Calculated properties

Compound  System  Functional  Calculated smallest direct gap [eV]  measured
argutite (germanium(IV) oxide)  shear strain of +2.25% between the [100] and [001] directions  GW (G₀W₀@PBE)  3.050  unstrained GeO2 (rutile, P42/mnm): band gap 4.68 eV